We ran OFR2 on a Ba-on-Mg substitution (Ba_Mg) in cubic magnesium peroxide (1 in 16) and found that its ΔE_sub is 1.57 eV.